At the r²SCAN level, MnRhGa2 [P4/mmm, tetragonal] shows a permittivity at 633 nm (ε1) of -0.59 and a permittivity at 633 nm (ε2) of 20.